First-principles data

According to r²SCAN, ordered ZnS0.25Se0.5Te0.25 in I-42m has a calculated smallest valence-to-conduction band gap at the same k-point of 1.889 eV.

At the DFT-LDA level, C9H7As3 in P-1 (external pressure of 2 GPa) shows a calculated smallest valence-to-conduction band gap at the same k-point of 0.629 eV.